compound	space group	functional	density [g/cm³]	energy above competing phases [meV/atom]	states at Fermi level [per eV per atom]
V3W2O12	Pbcn	r2SCAN+U	4.36	85	0.15